According to r2SCAN+rVV10, monoclinic CrGa15Bi8P8 (chromium gallium bismuth phosphide) (C2) (remark: the magnetic order is undecided) has a net magnetic moment of 0.09 μB/atom. According to HSE06+D3, tetragonal Ag2HgSnTe4 (silver mercury tin telluride) (I-42m) has a net magnetic moment of 0.00 μB/atom. At the r2SCAN level, triclinic LiZr8Nb7C16 (lithium zirconium niobium carbide) (P-1) shows a net magnetic moment of 0.00 μB/atom. According to r2SCAN, hexagonal Ca2Rh12Sn7 intermetallic (P-6) has a bulk modulus of 145 GPa. At the a search for hops corrected in HSE06 (with a learned potential, which alone relaxed some or all structures) level, Nd3FeO6 (Cmc21) (ion: H, by: interstitial, directions: 1) shows a migration barrier for interstitial H along the easiest path, by HSE06 of 0.419 eV. At the r2SCAN+rVV10 level, orthorhombic Ho3GeTe2 (Fddd) shows an elongation of the equilibrium shape of 1.01, a flatness of the equilibrium shape of 1.009, a share of the equilibrium shape on its main form of face of 66 %, a mean surface energy of the equilibrium shape of 0.79 J/m² and a formation energy of a 5 nm particle of -1.309 eV per atom. At the r2SCAN level, a neutral terbium vacancy defect (v_{Tb}) in tetragonal RbTbSe4 (rubidium terbium selenide) (P4/nbm) (Tb-rich conditions) shows a formation energy of 6.67 eV. At the PBEsol level, hexagonal Ta4Ni3 intermetallic (P6/mmm) shows a bulk modulus of 230 GPa. According to r2SCAN, AuSi29N40 (P1) has a bulk modulus of 238 GPa. At the HSE06 level, triclinic Sr7Ti6Ir2VO24 (P1) shows a formation energy of -2.83 eV/atom. At the r2SCAN level, a dilute Fe dopant in tetragonal Hf3Ge2 (hafnium germanide) (P4/mbm) shows a heat of solution of Fe on Hf's site of 0.91 eV, a heat of solution of Fe on Hf's site at saturation of 1.05 eV, a change of volume by one atom of Fe on Hf's site of -7.5 Å³ and a binding energy of Fe on Hf's site with a vacancy of 0.43 eV. According to G₀W₀@r2SCAN (with r2SCAN's spin-orbit coupling added), SrGaAlTe4 (P4/nbm) has a computed least direct gap by G0W0 with spin-orbit coupling of 1.81 eV and a computed excess of the least direct gap over the band gap by G0W0 with spin-orbit coupling of 0.00 eV. According to r2SCAN, rhombohedral CaMgS2 (calcium magnesium sulfide) (R-3m) has a binding energy of a hydrogen-like donor of 57.0 meV, an orbital radius of a hydrogen-like donor of 9.8 Å and a static permittivity that screens a point charge of 12.7. At the r2SCAN level, the (11-23) face of δ-AuSn (P6_3/mmc) shows a surface energy of 0.67 J/m2. At the r2SCAN, against HSE06's band edges level, interstitial chromium (Cr_{i}) in rhombohedral GaAl7O12 (gallium aluminum oxide) (R-3) shows a defect's donor level, below the conduction-band bottom of 1.02 eV, a defect's acceptor level, above the valence-band top of 6.38 eV and a defect's deepest level, from the nearer band edge of 3.68 eV. According to r2SCAN, orthorhombic KGaTe2 (potassium gallium telluride) (Fdd2) has a formation energy of -0.81 eV/atom.